DFT results

Ta in Im-3m, Ru migration by the vacancy mechanism, path: the lowest for long-range travel, on Ta's site, paired with a vacancy of Ta by DFT-PBEsol (remark: this method missed its lab check) => migration barrier at a hydrostatic volumetric strain of -1.5% 1.895 eV, migration barrier at a hydrostatic volumetric strain of +1.5% 1.831 eV, lowest migration barrier over all orientations under -2% biaxial strain in the (110) plane 1.835 eV, lowest migration barrier over all orientations under +2% biaxial strain in the (110) plane 1.751 eV, minimum hopping barrier among orientations at ε = -1% under uniaxial stress σ ∥ [100] 1.865 eV, minimum hopping barrier among orientations at ε = +1% under uniaxial stress σ ∥ [100] 1.854 eV
zinc-blende SiC, migration of the lanthanum interstitial, path: the lowest for long-range travel, charge +3 by DFT-r2SCAN (remark: not checked against measurements) => migration barrier at a hydrostatic volumetric strain of -1.5% 3.182 eV, migration barrier at a hydrostatic volumetric strain of +1.5% 3.153 eV, lowest migration barrier over all orientations under -2% biaxial strain in the (001) plane 2.958 eV, lowest migration barrier over all orientations under +2% biaxial strain in the (001) plane 3.024 eV, minimum hopping barrier among orientations at ε = -1% under uniaxial stress σ ∥ [110] 3.106 eV, minimum hopping barrier among orientations at ε = +1% under uniaxial stress σ ∥ [110] 3.170 eV